DFT results

beta-Si3N4 (P63/m), Ti on Si's site next to interstitial H, net spin 1 μB at charge 0 and 0 μB at charge -1, in a metastable form at charge -1 by DD-r2SCAN + one-dimensional multiphonon theory with HSE06 coupling (remark: a lower electronic state was found; such values missed their lab check badly, and real capture can be far faster) -> direct nonradiative multiphonon electron capture cross section at room temperature, initial charge state 0 3.7e-15 cm²
diamond cubic elemental silicon (Fd-3m), complex formed by Bi at a substitutional site and the Si self-interstitial (Bi_Si–Si_i), net magnetization 1 μB (q = +2), 0 μB (q = +1), metastable geometry for q = +1 by HSE06 + one-dimensional multiphonon theory (remark: one charge is never the lowest (negative U); it has rearranged away from the named sites; the pair isn't bound at some charges; from an extrapolated curve; such values missed their lab check badly, and real capture can be far faster) -> direct nonradiative multiphonon hole capture cross section at room temperature, initial charge state +1 7e-17 cm², direct nonradiative multiphonon hole capture cross section at T = 150 K, initial charge state +1 1.9e-17 cm², direct nonradiative multiphonon hole capture cross section at T = 450 K, initial charge state +1 1.1e-16 cm², hole capture coefficient C_p at room temperature by direct multiphonon capture, initial charge state +1 1.1e-09 cm³/s, local Arrhenius activation energy of the cross-section for capturing a hole at charge +1, near 300 K 0.04 eV
wurtzite gallium mononitride (P63mc), complex formed by substitutional Mn on the Ga site and H in an interstitial position (Mn_Ga–H_i), total spin moment of 4 μB in the +1 charge state and 5 μB in the 0 charge state by r2SCAN + one-dimensional multiphonon theory with HSE06 coupling (remark: from an extrapolated curve; such values missed their lab check badly, and real capture can be far faster) -> direct nonradiative multiphonon hole capture cross section at room temperature, initial charge state 0 7.9e-15 cm²
m-hafnium(IV) oxide, complex formed by substitutional Lu on the Hf site and an O-site vacancy (Lu_Hf–V_O), at the O site with 3 Hf neighbors (average distance 2.08 Å), spin moment 0 μB in the +1 charge state and 1 μB in the 0 charge state, with the 0 charge state in a metastable structure by DD-r2SCAN + one-dimensional multiphonon theory with HSE06 coupling (remark: from an extrapolated curve; such values missed their lab check badly, and real capture can be far faster) -> direct nonradiative multiphonon electron capture cross section at room temperature, initial charge state +1 1.5e-15 cm²
ordered Hf0.5Zr0.5O2 (Pc), substitutional Ag on the Hf site (Ag_Hf), net magnetization 2 μB (q = +1), 1 μB (q = 0), metastable geometry for q = 0 by HSE06 + one-dimensional multiphonon theory (remark: the same atoms are lower as another defect; the host also self-traps holes; from an extrapolated curve; such values missed their lab check badly, and real capture can be far faster) -> direct nonradiative multiphonon hole capture cross section at room temperature, initial charge state 0 1e-15 cm², direct nonradiative multiphonon hole capture cross section at T = 150 K, initial charge state 0 1e-15 cm², direct nonradiative multiphonon hole capture cross section at T = 450 K, initial charge state 0 1e-15 cm², hole capture coefficient C_p at room temperature by direct multiphonon capture, initial charge state 0 7.5e-09 cm³/s, local Arrhenius activation energy of the cross-section for capturing a hole at charge 0, near 300 K 0.00 eV
indium gallium zinc oxide (InGaZnO4) (P2/m), complex formed by substitutional Li on the Zn site and substitutional N on the O site (Li_Zn–N_O), ordered cations, at the O site with nearest neighbours 2 Ga + 2 Zn (d_avg = 2.03 Å), spin moment 1 μB in the +1 charge state and 0 μB in the 0 charge state by HSE06 + one-dimensional multiphonon theory (remark: one charge is never the lowest (negative U); other routes probably dominate; such values missed their lab check badly, and real capture can be far faster) -> direct nonradiative multiphonon electron capture cross section at room temperature, initial charge state +1 1.6e-15 cm², direct nonradiative multiphonon electron capture cross section at T = 150 K, initial charge state +1 3.7e-15 cm², direct nonradiative multiphonon electron capture cross section at T = 450 K, initial charge state +1 8.9e-16 cm², electron capture coefficient C_n at room temperature by direct multiphonon capture, initial charge state +1 3.6e-08 cm³/s, activation energy of the electron capture cross-section near 300 K, charge state +1 -0.03 eV
zinc-blende gallium monoarsenide (F-43m), complex formed by substitutional Be on the Ga site and an As-site vacancy (Be_Ga–V_As), magnetic moment 1 μB in charge state +1 and 0 μB in charge state 0, metastable configuration in charge states +1 and 0 by HISS + one-dimensional multiphonon theory with HSE06 coupling (remark: one charge is never the lowest (negative U); one vibration describes it poorly; such values missed their lab check badly, and real capture can be far faster) -> direct nonradiative multiphonon hole capture cross section at room temperature, initial charge state 0 3.1e-16 cm²
wurtzite zinc monoxide (P63mc), complex formed by substitutional Mg on the Zn site and an O-site vacancy (Mg_Zn–V_O), total spin moment of 0 μB in the +2 charge state and 1 μB in the +1 charge state by HISS + one-dimensional multiphonon theory with HSE06 coupling (remark: one charge is never the lowest (negative U); the pair isn't bound at some charges; from an extrapolated curve; near or past the s-wave limit, so it only shows fast capture; such values missed their lab check badly, and real capture can be far faster) -> direct nonradiative multiphonon electron capture cross section at room temperature, initial charge state +2 3.1e-12 cm²